Calculated properties

## NaCl-type neptunium arsenide
r2SCAN results
density of states within about 0.4 eV of the Fermi level: 1.447 states/eV per atom
spin polarisation near the Fermi level: 88.00 %
largest spin moment on one atom: 3.548 μB
measured: ordered moment = 2.5 μB (NaCl type, single crystal, for Np, field-induced ferromagnetic state at 50 kOe, neutron diffraction)

## Pt2Ge [I4/mmm, tetragonal], Al substitutional on Ge, 1-in-8 replacement
r2SCAN+SOC results
density of states within about 0.4 eV of the Fermi level: 0.278 states/eV per atom

## ZrNiInSe3 [Cmcm, orthorhombic], neutral vacant Ni site, 36-site supercell
r2SCAN results
density of states within about 0.4 eV of the Fermi level: 0.514 states/eV per atom

## CuAlGe [F-43m, cubic], neutral Al interstitial, 24-site supercell
MS0 results
density of states within about 0.4 eV of the Fermi level: 0.274 states/eV per atom

## HfPt2Pb [P4/mmm, tetragonal]
LDA results
density of states within about 0.4 eV of the Fermi level: 0.668 states/eV per atom

## Ba5Ag3 [P63/mcm], La substituting for Ba (14-fold site), 1 in 20
PBEsol results
density of states within about 0.4 eV of the Fermi level: 1.009 states/eV per atom

## La2InSi2 [P4/mbm, tetragonal], neutral La-on-In antisite defect, 30-site supercell
r2SCAN+SOC results
density of states within about 0.4 eV of the Fermi level: 0.481 states/eV per atom

## VCrB2 [Amm2, orthorhombic], W substitutional on vanadium, 1-in-7 replacement
optB86b-vdW results
density of states within about 0.4 eV of the Fermi level: 0.556 states/eV per atom

## Ni6ZnAl8 [R-3], Cu substituting for Al (11-fold site), 1 in 16
rMS-RPBEl results
density of states within about 0.4 eV of the Fermi level: 0.383 states/eV per atom

## ScCo2C [P6222, hexagonal], neutral vacant C site, 36-site supercell
r2SCAN results
remark: doubtful
density of states within about 0.4 eV of the Fermi level: 0.561 states/eV per atom
spin polarisation near the Fermi level: -32.19 %
net spin moment of the cell: 10.44 μB
largest spin moment on one atom: 1.573 μB

## RhPt2Cu8 [C2/m, monoclinic], neutral vacant Cu site (site 1 of 4), 33-site supercell
PBEsol results
density of states within about 0.4 eV of the Fermi level: 0.615 states/eV per atom

## CrTiHfN3 [Cm, monoclinic], Mn substitutional on Ti (site 1 of 2), 1-in-6 replacement
PBEsol results
density of states within about 0.4 eV of the Fermi level: 0.396 states/eV per atom
spin polarisation near the Fermi level: -15.52 %
net spin moment of the cell: 13.94 μB
largest spin moment on one atom: 2.614 μB

## PdHgRh2O6 [Cmmm], P substituting for O (2-fold site), 1 in 18
r2SCAN+D3(BJ) results
density of states within about 0.4 eV of the Fermi level: 0.614 states/eV per atom

## SrCaAu3Ag [C2]
PBEsol results
density of states within about 0.4 eV of the Fermi level: 0.344 states/eV per atom

## Ni6In2SnSb [P2, monoclinic], Pb substitutional on In (site 2 of 2), 1-in-6 replacement
PBEsol results
density of states within about 0.4 eV of the Fermi level: 0.601 states/eV per atom

## Sn4Si3Ge5 [Cm, monoclinic], Ga substitutional on Sn (site 2 of 4), x_Ga = 12.5%
AM05 results
density of states within about 0.4 eV of the Fermi level: 0.134 states/eV per atom

## LiLaGe2 [Pnma, orthorhombic]
PBEsol results
density of states within about 0.4 eV of the Fermi level: 0.291 states/eV per atom

## Au2CuIn [I-4m2, tetragonal]
BEEF-vdW results
density of states within about 0.4 eV of the Fermi level: 0.285 states/eV per atom

## BaOsBiO6 [P312, trigonal], neutral vacant O site, 27-site supercell
PBEsol results
density of states within about 0.4 eV of the Fermi level: 0.362 states/eV per atom
spin polarisation near the Fermi level: 36.38 %
net spin moment of the cell: 4.928 μB
largest spin moment on one atom: 0.972 μB

## Ag4Cu5 [P3m1, trigonal], Mg substitutional on Ag (site 2 of 4), x_Mg = 3.57%
r2SCAN results
density of states within about 0.4 eV of the Fermi level: 0.284 states/eV per atom

## V3Cr5 [Im-3m], neutral Cr vacancy (next to 8 Cr), 32-atom cell
r2SCAN results
density of states within about 0.4 eV of the Fermi level: 0.914 states/eV per atom

## ScRhGaAl4 [P4/mmm, tetragonal], neutral vacant Al site, 28-site supercell
HSE06 results
density of states within about 0.4 eV of the Fermi level: 0.294 states/eV per atom

## Ni2Cu4Al9 [P-3m1]
OFR2 results
density of states within about 0.4 eV of the Fermi level: 0.227 states/eV per atom

## Ta2W4Ga5B3 [C2, monoclinic]
r2SCAN results
density of states within about 0.4 eV of the Fermi level: 0.434 states/eV per atom